Calculations on a Te-on-Ca antisite defect (Te_Ca) in double perovskite Ca₃TeO₆ (2a site (0, 0, 0), most favorable growth conditions for the defect) with r2SCAN with HSE06 band edges (remark: further charges may be stable) yield a defect formation energy at the valence band maximum (q = +4) of -6.71 eV, a defect formation energy at the valence band maximum (q = +3) of -4.67 eV, a defect formation energy at the valence band maximum (q = +2) of -3.24 eV, a defect formation energy at the valence band maximum (q = +1) of 0.46 eV, a defect formation energy at the valence band maximum (q = 0) of 3.99 eV and a defect formation energy at the valence band maximum (q = -1) of 7.99 eV.